First-principles data

## hydroxylated monoclinic HfO₂(1̄11) surface (2.3 terminal OH/nm², 2.3 bridging OH/nm²), surface O atom (bonded to 2 Hf, and to Al of the adsorbate; 0.7 Å below the adsorbate-free surface's top heavy atom) beside the adsorbed product of the step O-AlMe(OiPr)* + H2O → O-Al(OH)(OiPr)* + CH4 (earlier: AlMe2(OiPr) monomer binds at O-H and loses Me as CH4), adsorbed at an areal density of 0.76/nm²
r2SCAN+rVV10 results
remark: the product may have lower forms
length of the shortest oxygen–hafnium bond: 2.02 Å
O-Hf bond length (max): 2.18 Å
surface–adsorbate O–Al bond length: 1.73 Å